Simulation summary

OH on O/Rh(111) at an O precoverage of 11.9 atoms/nm², surface cell area 1.01 nm²
functional: rev-vdW-DF2
shortest O-Rh distance (adsorbate O, surface Rh): 2.09 Å
O-H bond length of the adsorbed species: 0.98 Å